Computed values

Mo(111) with adsorbed BOC(CH3)(CHC(CH3)(O)) / rev-vdW-DF2 / d_min(B–Mo), adsorbate B to surface Mo: 2.27 angstrom / d_min(O–Mo), adsorbate O to surface Mo: 2.03 angstrom / d_min(C–Mo), adsorbate C to surface Mo: 2.24 angstrom / B–O bond length in the adsorbate: 1.43 angstrom / longest O–C bond in the adsorbed species: 1.48 angstrom / d_max(C-C) within the adsorbate: 1.52 angstrom